r2SCAN meta-GGA run on Sr2MgCd3Sb2Bi2 [Cm] finished: energy of mixing from SrMg2SbBi and SrCd2SbBi in the P3m1 structure = -1.745 meV/atom
AM05 run on Sr2Mg3CdSb2Bi2 [Cm] (remark: doubtful: it includes the strain energy of another functional's geometry) finished: energy of mixing from SrMg2SbBi and SrCd2SbBi in the P3m1 structure = -3.391 meV/atom